With HSE, we obtain for TlScMo2O8 in #164 a theoretical E_g (direct) of 4.84 eV and a theoretical energy gap including spin-orbit interaction of 4.79 eV.
With HSEsol, we obtain for MgCoF6 in #148 a theoretical E_g (direct) of 3.09 eV, a ρ_calc of 3.24 g/cm3 and an energy above the convex hull of competing phases of 47 meV/atom.
With HSE, we obtain for Mn2VO5 in #62 a theoretical E_g (direct) of 2.33 eV.
Calculations on AgZnInTe3 in #8 with HSE yield a theoretical E_g (direct) of 1.02 eV.
With HSE, we obtain for CuAu-ordered In0.5Al0.5As a theoretical E_g (direct) of 1.46 eV.
With HSE, we obtain for KScP4O12 in #15 a theoretical E_g (direct) of 6.67 eV.
With r2SCAN+rVV10, we obtain for CuCdAlS3 in #8 a theoretical E_g (direct) of 1.10 eV.
With HSE, we obtain for Cd3TeSe2 in #156 a theoretical E_g (direct) of 0.99 eV.
With HSE, we obtain for BiAlTeCl4 in #82 a theoretical E_g (direct) of 2.87 eV and a theoretical energy gap including spin-orbit interaction of 1.40 eV.
Calculations on ZnAlAsSe in R3m with HSE06+D3 yield a theoretical E_g (direct) of 2.56 eV, a theoretical energy gap including spin-orbit interaction of 2.45 eV, a ρ_calc of 4.62 g/cm3 and an energy above the convex hull of competing phases of 4 meV/atom.
With HSE, we obtain for Ca4Bi2O9 in #165 a theoretical E_g (direct) of 3.39 eV, a ρ_calc of 5.56 g/cm3 and an energy above the convex hull of competing phases of -34 meV/atom.
Calculations on CaTi5O11 in Pnma with HSE yield a theoretical E_g (direct) of 4.50 eV.
Calculations on Sn2O3 in R-3 with HSE yield a theoretical E_g (direct) of 3.51 eV and a theoretical energy gap including spin-orbit interaction of 3.21 eV.
Calculations on MgZn2P2 in #164 with HSE yield a theoretical E_g (direct) of 2.18 eV.
Calculations on Ca3Ga2Hf2SiO12 in #142 with HSE yield a theoretical E_g (direct) of 5.75 eV, a ρ_calc of 5.61 g/cm3 and an energy above the convex hull of competing phases of -30 meV/atom.
Calculations on ordered Mg0.5Zn0.5SiSb2 in #82 with HSE yield a theoretical E_g (direct) of 1.20 eV, a ρ_calc of 4.56 g/cm3 and an energy above the convex hull of competing phases of 81 meV/atom.